{"compound": "wurtzite GaN", "space_group": "P63mc", "system": "Fe on Ga's site next to Zn on Ga's site, charge 0, spin 2, about C1 symmetry, nucleus: Ga with 4 N at 1.94 to 1.97 Å, 3.21 Å from the atom with the most spin", "method": "PBEsol on HSE06 geometries", "remark": "the isotropic part lacks core polarization", "Fermi contact term for ⁶⁹Ga [MHz]": 15.0, "⁶⁹Ga anisotropic hyperfine parameter b (A∥ = a + 2b) [MHz]": 1.63}
{"compound": "beta-gallium oxide", "system": "beryllium atom occupying a gallium lattice site complexed with a titanium atom occupying a gallium lattice site, charge +1, spin 1/2, on the Ga site with 4 O at a mean 1.84 Å and the Ga site with 6 O at a mean 2.00 Å, about Cs symmetry, nucleus: Ga with 4 O at 1.82 to 1.86 Å, 3.24 Å from the atom with the most spin", "method": "DD-PBE0 on HSE06 geometries", "remark": "the isotropic part lacks core polarization", "Fermi contact term for ⁶⁹Ga [MHz]": -2.06, "⁶⁹Ga anisotropic hyperfine parameter b (A∥ = a + 2b) [MHz]": 0.48}